Al₂Fe₂Ir₂MnTi (No. 42) by r2SCAN (remark: doubtful: it includes the strain energy of another functional's geometry) → energy relative to the P-4m2 order with 100% unlike pairs 24.16 meV/atom